DFT results

We ran DFT (PBEsol) on an O atom occupying a N lattice site (O_N) in Ca₃N (No. 193) (1 in 6) and found that its substitution energy E_sub is -3.25 eV.
We ran hybrid DFT (HSE06) on a Cl atom occupying a Se lattice site (Cl_Se) (next to 2 Sc and 4 Y) in YScSe₂ (No. 123) (1 in 16) and found that its substitution energy E_sub is 1.42 eV.
We ran hybrid DFT (HSE06) on a Sb atom occupying a Cr lattice site (Sb_Cr) (site 2 of 2) in RbCrCl₃ (No. 15) (1 in 8) (remark: not the ground state) and found that its substitution energy E_sub is 3.15 eV.
When a Pb atom occupying a Sn lattice site (Pb_Sn) in Pd₇Sn (No. 225) (1 in 4) is calculated with DFT-LDA (remark: doubtful: it includes the strain energy of another functional's geometry), the substitution energy E_sub is 1.05 eV.
When a Pt atom occupying a Co lattice site (Pt_Co) in Mn₂CoGa (No. 216) (1 in 8) is calculated with r²SCAN+rVV10, the substitution energy E_sub is -1.33 eV.
We ran hybrid DFT (HSE06) on a S atom occupying a Ge lattice site (S_Ge) in zincblende SiGe (No. 216) (1 in 27) (remark: doubtful: it includes the strain energy of another functional's geometry) and found that its substitution energy E_sub is 1.64 eV.
We ran DFT (PBEsol) on a Zr atom occupying a Ti lattice site (Zr_Ti) (site 2 of 2) in Ti₃NTe (No. 63) (1 in 18) and found that its substitution energy E_sub is 0.08 eV.
When a Ta atom occupying a Sc lattice site (Ta_Sc) (3-fold site) in Sc₄InN₃ (No. 194) (1 in 24) is calculated with vdW-DF2 (remark: doubtful: it includes the strain energy of another functional's geometry), the substitution energy E_sub is 1.72 eV.
When Sb substituting for Te (site 1 of 4) in PtSTe (Pm) (1 in 8) is calculated with HSE06+D3(BJ), the substitution energy E_sub is -0.22 eV.
When Sn substituting for Al (site 2 of 4) in Mo3Al8 (C2/m) (1 in 24) is calculated with AM05 (remark: doubtful: it includes the strain energy of another functional's geometry), the substitution energy E_sub is 1.17 eV.
When Au substituting for Ti (site 2 of 2) in D024 TiPd3 (P63/mmc) (1 in 12) is calculated with DFT (PBEsol) (remark: doubtful), the substitution energy E_sub is 1.83 eV.
When a P atom occupying a S lattice site (P_S) in AgAuS (No. 11) (1 in 12) is calculated with HSE06+D3(BJ) (remark: doubtful: it includes the strain energy of another functional's geometry), the substitution energy E_sub is 1.26 eV.
We ran optPBE-vdW on a Pb atom occupying a Ti lattice site (Pb_Ti) in Ti₂ZnN MAX phase (1 in 16) and found that its substitution energy E_sub is 3.35 eV.
When a Pd atom occupying an In lattice site (Pd_In) in zincblende InP (No. 216) (1 in 16) is calculated with MS-B86bl (remark: doubtful: it includes the strain energy of another functional's geometry), the substitution energy E_sub is 1.79 eV.
We ran hybrid DFT (HSE06) on a Cu atom occupying a Zn lattice site (Cu_Zn) (site 1 of 2) in Cd₃ZnS₄ (No. 156) (1 in 6) (remark: doubtful: it includes the strain energy of another functional's geometry) and found that its substitution energy E_sub is 1.96 eV.
We ran DFT (PBEsol) on a Si atom occupying an Ag lattice site (Si_Ag) in Ti₂Ag (No. 139) (1 in 9) and found that its substitution energy E_sub is -0.65 eV.
We ran DFT (r2SCAN) on Br substituting for Cl in a sheet of LiO2Cl (1 in 8) and found that its substitution energy E_sub is 0.15 eV.
We ran DFT (PBEsol) on a B atom occupying a Si lattice site (B_Si) in langasite-type Sr₃Fe₃Si₂NbO₁₄ (1 in 6) (remark: not the ground state) and found that its substitution energy E_sub is 2.72 eV.
We ran DFT (PBEsol) on a Ni atom occupying an Ir lattice site (Ni_Ir) in NbIr (No. 123) (1 in 16) and found that its substitution energy E_sub is 0.71 eV.
We ran SevenNet-l3i5 (machine-learned potential) on a S atom occupying an O lattice site (S_O) (next to 2 Ca, 1 La and 1 Nb) in Ca₂LaNbO₆ (No. 146) (1 in 18) and found that its substitution energy E_sub is 3.04 eV.
When a Pt atom occupying a Pd lattice site (Pt_Pd) (4-fold site) in Y₂Pd₃AgAl₄ (No. 21) (1 in 9) is calculated with DFT (r2SCAN), the substitution energy E_sub is -0.62 eV.
When a Hg atom occupying a Ga lattice site (Hg_Ga) in In₃GaP₃As (No. 38) (1 in 4) is calculated with PET-OMat-S+D3(BJ) (machine-learned potential), the substitution energy E_sub is 1.39 eV.
When an Au atom occupying a Ni lattice site (Au_Ni) (site 2 of 3) in PdNi₆ (No. 139) (1 in 30) is calculated with DFT (PBEsol), the substitution energy E_sub is 0.39 eV.
When a B atom occupying a N lattice site (B_N) (next to 3 Mo and 3 V) in V₃Mo₅N₈ (No. 164) (1 in 16) is calculated with MACE-MPA-0 (machine-learned potential), the substitution energy E_sub is 1.25 eV.
When a Ba atom occupying a Rb lattice site (Ba_Rb) in RbKPdBr₄ (No. 47) (1 in 8) is calculated with r²SCAN+D3(BJ), the substitution energy E_sub is -2.17 eV.
We ran DFT (r2SCAN) on a Bi atom occupying a Cd lattice site (Bi_Cd) in CdAs₂ (No. 98) (1 in 8) and found that its substitution energy E_sub is 1.60 eV.
We ran AM05 on an In atom occupying a Zn lattice site (In_Zn) in chalcopyrite ZnSnAs₂ (1 in 8) (remark: doubtful: it includes the strain energy of another functional's geometry) and found that its substitution energy E_sub is 0.24 eV.
When Mn substituting for Si in HfPtSi (Pnma) (1 in 8) is calculated with DFT (r2SCAN), the substitution energy E_sub is 2.08 eV.
We ran DFT (PBEsol) on a Ga atom occupying a Sn lattice site (Ga_Sn) in UAu₂Sn (No. 166) (1 in 8) and found that its substitution energy E_sub is 0.21 eV.
We ran SevenNet-l3i5 (machine-learned potential) on a N atom occupying an O lattice site (N_O) in RbYbO₂ (No. 166) (1 in 14) and found that its substitution energy E_sub is 4.51 eV.
We ran hybrid DFT (HSE06) on Te substituting for As (site 2 of 3) in Ga4Al2PAs5 (R3) (1 in 20) (remark: doubtful: it includes the strain energy of another functional's geometry) and found that its substitution energy E_sub is 1.42 eV.
When Nb substituting for Ta in Sr2ScTaO6 (C2/m) (1 in 4) is calculated with DFT (PBEsol), the substitution energy E_sub is 0.71 eV.